Computed values

r2SCAN gives CdTiTeO6 (space group P-31c) a calculated band gap of 2.81 eV.

HSE06 predicts that Ca3Ta3NbN8 (calcium tantalum niobium nitride) (space group R-3m) has a calculated band gap of 0.00 eV.

HSE06 predicts that CoTaTe3 (cobalt tantalum telluride) (space group P2_1/m) has a calculated band gap of 0.00 eV.

HSE06 gives Na9CeSi4S12 (space group C2) a calculated band gap of 3.50 eV.

HSE06 predicts that K7PbBi2B15O30 (space group R32) has a calculated band gap of 4.53 eV.

HSE06 predicts that Li2PHSe4 (space group Pmn2_1) has a calculated band gap of 2.29 eV.

r2SCAN+U+rVV10 gives ordered Rb0.5Li0.5FeBr4 (space group C2/m) a calculated band gap of 2.08 eV.

HSE06 gives SrThBr6 (strontium thorium bromide) (space group Pmma) a calculated band gap of 3.81 eV.